Calculations on UAuGe (P63/mmc) with r2SCAN yield a permittivity at 633 nm (ε1) of 5.9 and a permittivity at 633 nm (ε2) of 23.
With r2SCAN, we obtain for La2Mn2Cu15 (R-3m) an electrons per atom (filled shells, La 5d) of 2.5, a band centre from the Fermi level (filled shells, La 5d) of -2.71 eV, an electrons per atom (filled shells, La 4f) of 0.2, a band centre from the Fermi level (filled shells, La 4f) of -2.40 eV, an electrons per atom (filled shells, Mn 3d) of 5.6 and a band centre from the Fermi level (filled shells, Mn 3d) of -3.50 eV.
Calculations on BaNp6F25 (R-3m) with r2SCAN+U yield a mean Bader charge (Ba) of 1.83 e, a mean Bader charge (Np) of 2.83 e and a mean Bader charge (F) of -0.75 e.
With r2SCAN, we obtain for Ni6GaSb (P4/mmm) a states at Fermi level with spin-orbit coupling of 0.61 per eV per atom.